DFT results

When the aqueous [Bi(C2H3N3)2(H2O)6]³⁺ ion (square antiprismatic, singlet, ligand bound by 2 ring N, protonated at ring N ×2; ligand, in any protonation state: 1,2,4-triazole) is calculated with ωB97M-V/SMD//B3LYP-D4 with no outer waters, the lowest Wiberg bond order from Bi to the ligand's ring N is 0.34, the highest Wiberg bond order from Bi to the ligand's ring N is 0.35, the lowest Wiberg bond order from Bi to water is 0.18 and the highest Wiberg bond order from Bi to water is 0.25.